First-principles data

monoclinic GeSi₂N₄ (010) surface (P2₁/m), 4.4 Å thick by PBE+D3 (remark: doubtful: it includes the strain energy of another functional's geometry) → E_surf 2.7 J m-2
cubic CoSe2 (Pa-3), (001) surface, 5.8 Å film by DFT (r2SCAN) (remark: doubtful: it includes the strain energy of another functional's geometry) → E_surf 0.4 J m-2
orthorhombic Ga₃AsN₂ (010) surface (Cmc2₁), 8.9 Å thick by DFT (r2SCAN) → E_surf 1.1 J m-2
orthorhombic RePtS₂Te₂ (110) surface (Imm2), 5.1 Å thick by DFT (PBE) (remark: doubtful: it includes the strain energy of another functional's geometry) → E_surf 0.4 J m-2
cubic LiRh₂As (110) surface (Fm3̄m), 6.2 Å thick by DFT (r2SCAN) → E_surf 1.1 J m-2
rhombohedral HfTiCo₂Sb₂ (112̄0) surface (R3m), 6.3 Å thick by PET-OMat-S (machine-learned potential) → E_surf 1.7 J m-2
tetragonal ZrOS (100) surface, 3.6 Å thick by DFT (PBE) → E_surf 0.3 J m-2
NiAs-type NiBi (P63/mmc), (11-20) surface, 6.2 Å film by DFT (PBEsol) → E_surf 1.0 J m-2
SrCaSbI (P4/mmm), (110) surface, 16.5 Å film by DFT (PBEsol) → E_surf 0.3 J m-2
LaSb2 (Cmce), (110) surface, 4.5 Å film by DFT (PBEsol) (remark: doubtful: it includes the strain energy of another functional's geometry) → E_surf 0.5 J m-2
rhombohedral Sr₂F₃Cl (112̄0) surface (R3m), 4.2 Å thick by PET-MAD-S 1.6 (machine-learned potential) → E_surf 0.5 J m-2
orthorhombic CoNiSi₂ (010) surface (Pmc2₁), 11.7 Å thick by DFT (PBE) → E_surf 2.9 J m-2